Crystal & Space group & Case & Theory & Remark & Isotropic hyperfine interaction with the ²⁹Si nucleus [MHz] & Anisotropic HF interaction constant b for ²⁹Si (defined by A∥ = a + 2b) [MHz] \\
\hline
diamond cubic Si & Fd-3m & interstitial Zr, charge +1, spin 3/2, about Td symmetry, nucleus: Si with 4 Si at 2.35 to 2.36 Å, 5.96 Å from the atom with the most spin, mean of 12 alike & r2SCAN on HSE06 geometries & the isotropic part lacks core polarization & -3.93 & -0.30 \\